Simulation summary

Within r2SCAN+rVV10, H$_i$⁺ bonded to O at the 180° domain boundary on the (110) plane in polar Pca2₁ Hf$_{0.5}$Zr$_{0.5}$O$_2$ (tetragonal pattern reversed, polar layers in register, cations ordered in planes alternating along c, charge +1, defect at (0.25, 0.75, 0.25) of the non-polar parent cell, 3-fold O site, one defect per 74 Å² of wall) (remark: not checked against measurements; uncorrected for its images' field, which can attract the wall) is found to have a defect binding energy at the domain wall, where positive values favor binding of 0.148 eV and a magnitude of ΔE between the domains on either side of the wall of 0.000 eV.